DFT results

With r2SCAN on HSE06 geometries, we obtain for Sr on Al's site in wurtzite AlN (space group P63mc) (charge +2, spin 3/2, about Cs symmetry, nucleus: Al with 4 N at 1.85 to 1.94 Å, 1.94 Å from the atom with the most spin, mean of 2 alike) (remark: the ground state is unsure; the isotropic part lacks core polarization) an a_iso(²⁷Al) of -6.77 MHz and an axial part b of the aluminum-27 hyperfine interaction (A∥ = A_iso + 2b) of 0.22 MHz.
With harmonic transition-state theory on r2SCAN+rVV10//rev-vdW-DF2, we obtain for the reaction Ru(EtCp)(dmpd)* + O* → Ru(cyclo[C(CH2CH3)CCHCHCH])(dmpd)* + OH* on Ru(10-15) (dmpd: 2,4-dimethylpentadienyl) (remark: the same calculation in rev-vdW-DF2 missed its lab check on barriers; an adsorbate's ring lies on the surface, and has nearly left its metal; the barrier may be far too high, as the path may not begin at the reactant's lowest pose) a log10 k_b (s⁻¹ per site, unit coverages) at 300 °C of -11.0.
Calculations on an O atom (bonded to 1 Ga and 3 Zn; 3.36 Å from the defect) at an O vacancy (charge +2; the missing O was bonded to 1 Ga and 3 Zn; nearest metals Zn at 1.7 Å, Zn at 2.4 Å, Ga at 2.4 Å, Zn at 3.0 Å and Ga at 3.3 Å) in amorphous phase of In-Ga-Zn-O with 1:1:2 cation stoichiometry with r2SCAN (remark: not checked against measurements; a learned potential made the glass; includes a lasting rearrangement of the glass; without the cell's charged background, about 0.2 eV higher per unit of positive charge; with the core hole its sign may differ) yield an initial-state contribution to the O 1s binding energy shift from the average over O atoms in the defect-free film of 0.51 eV and a ΔE_B(O 1s, initial state) with respect to the same site in the defect-free cell of -0.03 eV.
Calculations on an O atom (bonded to 3 Ga; 2.44 Å from the defect) at interstitial H (charge -1; as H on metal; nearest metals Ga at 1.7 Å, Ga at 1.8 Å, Ga at 2.8 Å, Ga at 3.0 Å and Ga at 3.6 Å) in amorphous gallium zinc oxide with an atomic Ga:Zn ratio of 5:1 with HSE06 on r2SCAN geometries (remark: such values missed their lab check; a learned potential made the glass; usually not the lowest form at this charge; includes a lasting rearrangement of the glass) yield a ¹⁷O QCC (C_Q) of 5.49 MHz.
With transition-state theory on HSE06-D3(BJ)//r2SCAN+rVV10, we obtain for the reaction O-SiH2(NHtBu)* + H2O → O-SiH2(OH)* + tBuNH2 (co-reactant's ligand exchange; following O-H* + SiH2(NHtBu)2 → O-SiH2(NHtBu)* + tBuNH2; the grafted Si is bonded to two O of the surface) on hydroxylated m-HfO₂(1̄11), OH_t = 2.3 nm⁻² and OH_br = 2.3 nm⁻² (t = terminal, br = bridging) (1.31 nm² cell) (remark: r2SCAN+rVV10 missed its lab check on barriers; a higher saddle may lie on the way; the barrier may be largely the molecule's release from another site) a log10 r (r in s⁻¹ per free site), from the gas phase at 1 Torr and 300 °C of -5.2, a log10 r (r in s⁻¹ per free site), from the gas phase at 1 Torr and 400 °C of -4.2, a log k (base 10, s⁻¹) referenced to the adsorbed state, T = 100 °C of -14.3, a log k (base 10, s⁻¹) referenced to the adsorbed state, T = 200 °C of -8.5, a log k (base 10, s⁻¹) referenced to the adsorbed state, T = 300 °C of -4.8 and a log k (base 10, s⁻¹) referenced to the adsorbed state, T = 400 °C of -2.1.
With HSE06, we obtain for the C_Al-La_Al associate in alpha-Al₂O₃ (space group R3̄c, rhombohedral) (charge 0, spin 1/2, about C1 symmetry, nucleus: Al with 6 O at 1.83 to 1.98 Å, 2.67 Å from the atom with the most spin) (remark: the isotropic part lacks core polarization) a principal ²⁷Al hyperfine coupling of smallest magnitude of 24.9 MHz, an intermediate-magnitude principal component of A(²⁷Al) of 25.4 MHz and a largest-magnitude principal component of A(²⁷Al) of 31.8 MHz.
Calculations on polar orthorhombic (Pca21) HfO2 with Ho on 6.25% of the cation sites and compensating vacancies on 1.56% of the O sites (stress-free, one quasi-random Hf30Ho2O63 cell, uniform polarization reversal through the tetragonal structure) with r2SCAN+rVV10 (remark: the tetragonal structure is distorted) yield a mean displacement of the anion sublattice relative to the cation sublattice of 0.537 Å and an anion effective charge Z_eff averaged over its displacement of -1.95 e.
Calculations on the AlP model cluster AlCl₂(H₂O)-PH₂ at the second transition state of its aluminum–phosphorus bond scission by HBr in aqueous medium (3 further explicit waters, etchant at 1 mol/L, its parts already together, a path on which the metal first binds the new group; at this point: Al-Br forms) with B3LYP-D4/C-PCM yield an Al–P distance to the leaving group of 2.502 Å, a magnitude of the imaginary vibrational frequency of 40 cm-1, a d(Al–Br) of the forming bond of 3.255 Å and an angle between the forming bond and the leaving-group bond of 74 degrees.
With r2SCAN molecular dynamics, we obtain for the recoil ejection of H from the surface of GaN(0001), with H on three in four of the top Ga atoms (kick along the outward normal to the H atom, which has 1 H-Ga bond to the surface and is outermost, 1.05 nm² cell at 0 K, one trajectory after a recoil of 3.63 eV) a maximum restoring force on the H atom of 2.70 eV/Å, a height of the H atom above its initial position when the force peaks of 0.53 Å, an ejection angle from the surface normal as the H clears the surface of 2 degrees, an E_kin,∥(H) on clearing the surface of 0.00 eV, a total kinetic energy of the slab atoms at the moment the H comes clear of 0.01 eV and a maximum slab-atom displacement d_max as the H clears the surface of 0.03 Å.
Calculations on Al on Ge's site next to S on Ge's site in diamond-cubic Ge (space group Fd-3m) (at the measured lattice, charge 0, spin 1/2, about C3v symmetry, nucleus: Ge with 4 Ge at 2.45 to 2.46 Å, 2.45 Å from the atom with the most spin, mean of 6 alike) with DD-PBE0 on HSE06 geometries (remark: the cell is far too small for this state; sensitive to the k-mesh) yield a Voronoi spin population of the atom of 0.014 electrons.
With r2SCAN-D4//ωB97X-D3(BJ), we obtain for the gas-phase dissociative electron attachment e⁻ + BCl2(hmds) → BCl(hmds)⁻ (rearranged) + Cl (hmds: bis(trimethylsilyl)amido) (remark: not checked against measurements) a thermodynamic threshold (T = 0 K) of 2.69 eV.
Calculations on an In atom (bonded to 5 O; 3.62 Å from the defect) at interstitial H (charge +1; as a hydroxyl; nearest metals Zn at 2.3 Å, Ga at 2.5 Å, In at 2.6 Å, In at 3.4 Å and In at 3.4 Å) in amorphous In-Ga-Zn oxide (In:Ga:Zn = 4:1:1) with r2SCAN (remark: not checked against measurements; a learned potential made the glass; includes a lasting rearrangement of the glass; without the cell's charged background, about 0.2 eV higher per unit of positive charge; with the core hole its sign may differ) yield an initial-state contribution to the In 1s binding energy shift from the average over In atoms in the defect-free film of 0.27 eV and a ΔE_B(In 1s, initial state) with respect to the same site in the defect-free cell of -0.17 eV.